V₃Fe(321) surface in Pm3̄n, No. 223, spin polarization neglected
functional: PBEsol
surface energy: 3.3 J/m2

TlAgHgSe₃ in Cm, No. 8
functional: r2SCAN+rVV10
density: 7.20 g/cm³
energy above competing phases: 35 meV/atom
cohesive energy: 2.61 eV/atom
states at Fermi level: 0.02 per eV per atom

RbTlHfSe₃ in P2₁/m, No. 11
functional: r2SCAN+rVV10
formation energy: -1.3 eV/atom

Ta₃S₂ in I4/mmm, No. 139
functional: the Boltzmann equation for a metal (on r2SCAN's electron-phonon coupling, with PBEsol's spin-orbit correction)
resistivity at 300 K of a square wire 8 nm wide in r2SCAN, with any correction for spin-orbit coupling: 38.9 μΩ cm
Drude lifetime of the electrons at 300 K in r2SCAN, with any correction for spin-orbit coupling: 7.6 fs
ratio of the highest to the lowest resistivity by direction in r2SCAN, with any correction for spin-orbit coupling: 14.02
phonon-limited resistivity at 300 K along the best direction in r2SCAN, with any correction for spin-orbit coupling: 25.55 μΩ cm

FeSi₄P₄ in P1, No. 1
functional: phonons at Γ and the response to a field (r2SCAN)
static permittivity, as AMSET was given it: 18.0
polar phonon's effective energy: 48 meV

Mg₂CoNb₂O₈ in C2/c, No. 15
functional: r2SCAN+U
shear modulus: 68 GPa
Young's modulus: 177 GPa

Ca6HfO8 in Fm-3m
functional: Boltzmann equation in the hybrid HSE06
share of the lattice thermal conductivity that is tunnelling between modes at 300 K by the Boltzmann equation in HSE06: 5.41 %
ratio of the best direction's lattice thermal conductivity to the worst's at 300 K by the Boltzmann equation in HSE06: 1.00
lattice thermal conductivity in its worst direction at 300 K by the Boltzmann equation in HSE06: 6.86 W/(m K)
mean width of the phonons, as a share of their frequency, at 300 K by the Boltzmann equation in HSE06: 1.88 %
mean lattice thermal conductivity in HSE06 at 300 K: 6.86 W/(m K)

Li2ZnSiO4 in Pmn21, (010) surface
functional: r2SCAN+U
ionization potential: 6.2 eV

Ba₂Mn(OH)₆ in P2₁/c, No. 14
functional: r2SCAN+U
formation energy: -1.8 eV/atom

Sr₂La₂Cr₃MoO₁₂ in C2/m, No. 12
functional: HSE06
highest vibration at Γ, without the longitudinal shift, in HSE06: 832 cm⁻¹
strength of the strongest infrared line in HSE06: 3145 km/mol per formula unit
strength per volume of all the infrared lines in HSE06: 97.83 km/mol per Å³
share of the strongest infrared line in the strength of all, in HSE06: 14 %

HgZnSe₂ in I4̄2d, No. 122
functional: DD-r2SCANH with spin-orbit coupling
excess of the least direct gap over the band gap by DD-r2SCANH: 0.00 eV

Ga₄GeSb₂S in I4̄2m, No. 121
functional: r2SCAN+rVV10
magnetic moment: 0.0 μB/atom

HfO2 in Pca21
functional: r2SCAN+rVV10
bulk modulus: 229 GPa
observed: HfO2 (PbCl2 type, Pnma): bulk modulus 340 GPa

ErAgTe₂ in P4̄2₁m, No. 113
functional: r2SCAN+rVV10
remark: 4f moments left out
magnetic moment: 0.0 μB/atom

Zr₃SiO₈ in P4̄3m, No. 215
functional: r2SCAN
theoretical band gap: 4.4 eV

Ge3WO6 in C2/c
functional: r2SCAN+rVV10
formation energy: -1.6 eV/atom